DFT results

r2SCAN+rVV10 gives the reaction In-O + NH3 → In-NH2 + H-O of one molecule with one In-O bond in InGaZnO4 in the amorphous state (bond with the minimum transition-state energy among those sampled) (remark: barely checked against measurements; a learned potential made the glass; probably about 0.2 eV too low, to judge by coupled cluster on molecules; the search is unsure in glasses with a metal; includes the molecule's move from another atom, where it may react more easily) a ΔE‡ relative to the molecule's lowest minimum beside the bond of 0.42 eV.
HSE06-D3(BJ)//r2SCAN+rVV10 gives the reaction CH3* + H* → CH4(g) (recombinative desorption) at two top atoms that face each other across a trough (Al-CH3 and Sb-H) on otherwise unpassivated AlSb(110) surface (slab model with a 1.61 nm² lateral cell) (remark: r2SCAN+rVV10 missed its lab check on barriers) a reaction barrier of 1.09 eV and a reverse barrier height with respect to the products in their adsorbed state of 1.79 eV.
HSE06-D3(BJ)//r2SCAN+rVV10 predicts that the reaction Ge (second layer) + Si (top layer) → Ge (top layer) + Si (second layer) (direct exchange between the top two layers; the two bonded atoms swap places directly, with no adatom or vacancy to help) on bare Si(001)-(2×1) surface, biaxial strain −1.5% (slab model with a 2.29 nm² lateral cell) (remark: not checked against measurements; a bare dimer is flat rather than buckled in some state; its electronic state is in doubt) has an Ea, largest rise from a local minimum to a saddle point of 1.61 eV and a reverse activation barrier, largest minimum-to-saddle rise of 1.80 eV.
HSE06-D3(BJ)//r2SCAN+rVV10 predicts that the reaction PH3(g) + Cl* → PH2* + HCl(g) (exchange with a surface group; the molecule's H atom bonds to the surface group's Cl atom, and the rest of the molecule stays on the surface) at a surface Ga atom on otherwise clean GaP(110) (a neighbouring P bears H, 1.25 nm² cell) (remark: not checked against measurements; the barrier may be largely the molecule's release from another site; the saddle may be that of another motion) has an activation energy Ea measured from the adsorbed state of 1.76 eV, a TS energy relative to isolated reactants of 0.47 eV, a back-reaction barrier from the surface-bound products of 0.04 eV and an overall kinetic barrier (largest E_later − E_earlier over all pairs of states, counting desorption) of 2.19 eV.
rev-vdW-DF2//r2SCAN+rVV10 predicts that the reaction GeH4(g) + NH2* → NH(GeH3)* + H2(g) (exchange with a surface group; the two bonds swap partners) at a surface In atom on otherwise H-covered InN(0001) (H on three top atoms in four, a neighbouring In bears H, 1.30 nm² cell) (remark: not checked against measurements; a lower path may exist; the saddle may be that of another motion; the surface rearranged as it relaxed) has a forward barrier from an intermediate state of 1.30 eV, an ETS relative to separated reactants of 0.56 eV and an Ea,rev (from an intermediate) of 1.01 eV.
HSE06-D3(BJ)//r2SCAN+rVV10 predicts that the reaction PCl3(g) → PCl2* + Cl* (dissociative adsorption) at neighbouring atoms of two dimers in one row (bare Si and bare Si) on otherwise hydrogen-terminated Si(001) 2x1 surface (slab model with a 2.36 nm² lateral cell) (remark: r2SCAN+rVV10 missed its lab check on barriers) has an Ea from the adsorbed state of 0.11 eV, an ETS relative to separated reactants of -1.16 eV and an activation energy of the reverse reaction of 2.37 eV.
r2SCAN on r2SCAN+rVV10 geometries gives the reaction La-O + H2 → La-H + H-O of one molecule with one La-O bond in amorphous La2Si2O7 (at one 2.43 Å bond picked as typical, with the attacked La bonded to 8 O, and the leaving O to 1 Si and 2 La at angles of 108° and 157° to the bond) (remark: barely checked against measurements; a learned potential made the glass; other bonds change too; probably about 0.2 eV too low, to judge by coupled cluster on molecules; the search is unsure in glasses with a metal; includes the molecule's move from another atom, where it may react more easily; the attacked bond doesn't fully break) a ΔE‡ relative to the molecule's lowest minimum beside the bond of 1.50 eV.
RPBE//r2SCAN+rVV10 predicts that the reaction N-H* + Ti(NMe2)4 → N-Ti(NMe2)3* + HNMe2 (first ligand exchange) on GaN(10-10) surface with one NH2 bonded to each topmost Ga atom and one H to each topmost N atom (simulation box cross-sectional area: 0.99 nm2) (remark: r2SCAN+rVV10 missed its lab check on barriers) has an activation energy Ea measured from the adsorbed state of 1.07 eV, a TS energy relative to isolated reactants of 2.44 eV and a back-reaction barrier from the surface-bound products of 0.31 eV.
RPBE//r2SCAN+rVV10 gives the reaction N-H* + SnMe(NMe2)3 → N-SnMe(NMe2)2* + HNMe2 (first ligand exchange) on β-Si3N4(0001) functionalized with 6.0 NH2 and 6.0 NH per square nanometer (simulation box cross-sectional area: 1.50 nm2) (remark: r2SCAN+rVV10 missed its lab check on barriers) an activation energy Ea measured from the adsorbed state of 1.40 eV, a TS energy relative to isolated reactants of 1.74 eV, a back-reaction barrier from the surface-bound products of 1.37 eV and an overall kinetic barrier (largest E_later − E_earlier over all pairs of states, counting desorption) of 1.74 eV.
ωB97M-V//r2SCAN+rVV10 gives the ligand transfer F* + SiHCl(CH3)2 → Cl* + SiHF(CH3)2, which hands Cl to a top Ga atom (originally bonded to 6 F) on six-coordinated surface site of GaF3(01-12) (periodic surface cell, 2.01 nm² in area) (remark: r2SCAN+rVV10 missed its lab check on barriers; a lower path may exist) an Ea from the adsorbed state of 0.84 eV, a transition state energy with respect to the separated reactants of -0.27 eV and an energy barrier of the back reaction from the adsorbed products of 1.70 eV.
rev-vdW-DF2//r2SCAN+rVV10 gives the etch step (*NH)SiF2(CH3) + HF(g) → *NH2 + SiF3(CH3)(g) (HF breaking the last Si-N back bond) on hydroxylated (101) face of α-cristobalite (SiO2) bearing 4.9 Q³ silanols per nm² (simulation box with 1.63 nm² in-plane area) (remark: r2SCAN+rVV10 missed its lab check on barriers) an Ea (from the adsorbed state) of 0.43 eV, a TS energy relative to isolated reactants of -0.03 eV, an energy barrier for the back reaction from the adsorbed product complex of 0.91 eV and an overall barrier height (greatest energy of any state above any preceding one, desorption steps included) of 0.43 eV.
r2SCAN+rVV10 gives the ligand transfer O* + TaF5 → O-TaF4* + F*, which hands F to a top Hf atom (originally bonded to 6 O) on bare monoclinic HfO2(-111) (1.31 nm² cell) (remark: not checked against measurements; a higher saddle may lie on the way) an Ea from the adsorbed state of 0.58 eV, a transition state energy with respect to the separated reactants of -3.00 eV and an activation energy of the reverse reaction of 0.45 eV.
RPBE//r2SCAN+rVV10 predicts that the ligand transfer F* + Al(CH3)3 → CH3* + AlF(CH3)2, which hands CH3 to a top Zr atom (originally bonded to 6 F; already with 1 CH3 in place of as many F) on (100) crystal plane of beta-phase ZrF4, as a surface (periodic surface cell, 1.54 nm² in area) (remark: r2SCAN+rVV10 missed its lab check on barriers; a lower path may exist) has an Ea from the adsorbed state of 0.79 eV, a transition state energy with respect to the separated reactants of 0.91 eV and an energy barrier of the back reaction from the adsorbed products of 0.10 eV.
r2SCAN+rVV10 predicts that the ligand transfer F* + Al(C2H5)3 → C2H5* + AlF(C2H5)2, which hands C2H5 to a top La atom (originally bonded to 9 F) on LaF3(0001) (periodic surface cell, 1.33 nm² in area) (remark: this method missed its lab check on barriers; a higher saddle may lie on the way; a lower path may exist) has an Ea from the adsorbed state of 1.58 eV, a transition state energy with respect to the separated reactants of -0.12 eV, an energy barrier of the back reaction from the adsorbed products of 0.38 eV and an overall barrier height with desorption, max(Ej − Ei) for state j after state i of 2.54 eV.
RPBE//r2SCAN+rVV10 predicts that the ligand transfer F* + SiCl3(CH3) → Cl* + SiFCl2(CH3), which hands Cl to a top Al atom (originally bonded to 2 O and 2 F) on fluorinated α-phase Al2O3(0001) with 10.2 F per square nanometre (periodic surface cell, 1.37 nm² in area) (remark: r2SCAN+rVV10 missed its lab check on barriers; the barrier may be largely the molecule's release from another site; the starting site has a lower form) has an Ea from the adsorbed state of 0.53 eV, a transition state energy with respect to the separated reactants of 1.00 eV and an energy barrier of the back reaction from the adsorbed products of 0.32 eV.
HSE06-D3(BJ)//r2SCAN+rVV10 gives the etch step (*Ge)2GeBr2 + Br(g) → (*Ge)GeBr3 + *Ge• (Br• breaking the Ge-Ge back bond; once the site has reacted with 1 HBr) on Ge(100)-(2×1), with one H on each dimer atom (1.28 nm² cell) (remark: this method missed its lab check on barriers; a barrierless path may exist; its electronic state is in doubt; semilocal DFT tends to lower or remove radicals' barriers; the path was followed in a higher electronic state; the saddle covers only part of the step) an Ea from the adsorbed state of 0.03 eV, an activation energy of the reverse reaction of 0.37 eV and an Ea,overall (largest rise from any state to a later one) of 0.03 eV.